compound & case & functional & remark & quadrupole coupling C_Q of ⁷¹Ga [MHz] & field-gradient asymmetry η \\
\hline
a-InGaZnO$_4$ & Ga atom (bonded to 4 O; 3.52 Å from the defect) at an O vacancy holding one H (charge -1; as H on metal; the missing O was bonded to 3 In and 1 Zn; nearest metals Zn at 1.6 Å, In at 1.9 Å, In at 2.4 Å, In at 2.4 Å and Ga at 3.5 Å) & r²SCAN & such values missed their lab check; a learned potential made the glass; metals trap two of the electrons, and in HSE06 such forms are almost never as stable as charge +1 & 13.1 & 0.87 \\